- Ag2CoSn [P4/nmm], +2.4% shear strain between [001] and [110]: DFT (LDA) theoretical band gap 0.0 eV
- BaHfS3 [P4mm], on the lattice of SrHfS3: HSE06@PBE theoretical band gap 1.5 eV
- trigonal Cd2Sb2O5 [P-3m1, no. 164]: rev-vdW-DF2 theoretical band gap 0.0 eV
- rhombohedral Sn2PbAu2Zn [R3m, no. 160], on the lattice of MgAu2PbSn2: DFT (LDA) theoretical band gap 0.0 eV